Simulation summary

GW (G0W0@PBE) predicts that half-Heusler PtTiGe (F$\bar{4}$3m, cubic) has a theoretical band gap of 1.31 eV.
rev-vdW-DF2 predicts that Al$_5$V$_2$ (P4/mbm, tetragonal) (+1% (001) biaxial strain) has a theoretical band gap of 0.00 eV.
SCAN gives CuNi3In2 (P-6m2) (+1% biaxial strain in the (0001) plane) a theoretical band gap of 0.00 eV.
DFT-PBE predicts that TiSiO$_4$ (Cmmm, orthorhombic) (uniaxial strain ∥ [100]: +0.8%) has a theoretical band gap of 1.08 eV.
HSE06@PBE predicts that ordered In$_{0.5}$Al$_{0.5}$N (P3m1, trigonal) has a theoretical band gap of 1.30 eV. When In0.5Al0.5N (alloy, wurtzite, P63mc) is measured, the optical gap is 2.56 eV (film, sputtered on sapphire, degenerate n-type 10^20-10^21 cm-3, Burstein-Moss shifted).
GW (G0W0@PBE) gives ordered Sn$_{0.5}$Si$_{0.5}$O$_2$ (I$\bar{4}$, tetragonal) (+1% (110) biaxial strain) a theoretical band gap of 5.94 eV.
DFT (LDA) gives Rb2NaAgTi2O6 (C2) (+6.75% shear strain between [001] and [010]) a theoretical band gap of 2.20 eV.
PW91 gives In$_4$NP$_2$Sb (P$\bar{4}$m2, tetragonal) a theoretical band gap of 0.00 eV.